{"formula": "BeCd3O4", "sg": "Pmn21", "case": "Cu substituting for Cd (site 2 of 2), 1 in 12", "xc": "optB88-vdW+U", "total spin moment per cell [Bohr magnetons]": 1, "maximum spin magnetic moment on a single atom [Bohr magnetons]": 0.667}
{"formula": "InGa3Se3S", "case": "iron-on-gallium substitution (Fe_Ga) (next to 1 In, 1 S and 2 Se) in a sheet, sublattice concentration 1/12", "xc": "r²SCAN", "total spin moment per cell [Bohr magnetons]": 3, "maximum spin magnetic moment on a single atom [Bohr magnetons]": 3.039}
{"formula": "Bi2Fe4O9", "sg": "Pbam", "case": "Cd substituting for Bi, 1 in 4", "xc": "r²SCAN", "remark": "not the ground state", "total spin moment per cell [Bohr magnetons]": 39, "maximum spin magnetic moment on a single atom [Bohr magnetons]": 4.035}
{"formula": "barium lanthanum tantalum oxide Ba2LaTaO6", "sg": "R-3", "case": "lutetium-on-tantalum substitution (Lu_Ta), sublattice concentration 1/4", "xc": "r²SCAN", "remark": "doubtful: the moment doesn't fit the electron count, so bands are partly filled on this k-mesh", "total spin moment per cell [Bohr magnetons]": 1.002, "maximum spin magnetic moment on a single atom [Bohr magnetons]": 0.183}
{"formula": "Ti4Pt4GeSi3", "sg": "I-42m", "case": "neutral Ti-on-Pt antisite, 24-atom cell", "xc": "r2SCAN+D3(BJ)", "total spin moment per cell [Bohr magnetons]": 4, "maximum spin magnetic moment on a single atom [Bohr magnetons]": 1.222}
{"formula": "6H hexagonal perovskite Ba3SrTa2O9", "case": "chlorine-on-oxygen substitution (Cl_O) (5-fold site), sublattice concentration 1/18", "xc": "r²SCAN", "total spin moment per cell [Bohr magnetons]": 1, "maximum spin magnetic moment on a single atom [Bohr magnetons]": 0.180}
{"formula": "LiSr4B3N6", "sg": "Im-3m", "case": "neutral missing nitrogen atom (v_N), 28-atom host supercell", "xc": "TM", "total spin moment per cell [Bohr magnetons]": 0.926, "maximum spin magnetic moment on a single atom [Bohr magnetons]": 0.093}
{"formula": "cesium gadolinium telluride CsGdTe4", "sg": "P4/nbm", "case": "neutral missing gadolinium atom (v_Gd), 24-atom host supercell", "xc": "r²SCAN", "remark": "doubtful", "total spin moment per cell [Bohr magnetons]": 20.89, "maximum spin magnetic moment on a single atom [Bohr magnetons]": 7.106}
{"formula": "tetragonal PbTiO3", "case": "chromium-on-titanium substitution (Cr_Ti), sublattice concentration 1/8", "xc": "r2SCAN+rVV10", "total spin moment per cell [Bohr magnetons]": 2, "maximum spin magnetic moment on a single atom [Bohr magnetons]": 1.757}
{"formula": "molybdenum manganese gallium nitride MoMnGaN", "sg": "P-3m1", "case": "neutral manganese-on-gallium antisite defect (Mn_Ga), 32-atom host supercell", "xc": "HSE12", "total spin moment per cell [Bohr magnetons]": 31.26, "maximum spin magnetic moment on a single atom [Bohr magnetons]": 4.188}
{"formula": "scheelite-type SrMoO4", "sg": "I41/a", "case": "Co substituting for Mo, 12.5% Co", "xc": "LDA", "total spin moment per cell [Bohr magnetons]": 1, "maximum spin magnetic moment on a single atom [Bohr magnetons]": 0.503}
{"formula": "M'-type YTaO4", "case": "lead-on-tantalum substitution (Pb_Ta), sublattice concentration 1/4", "xc": "N12", "total spin moment per cell [Bohr magnetons]": 1, "maximum spin magnetic moment on a single atom [Bohr magnetons]": 0.204}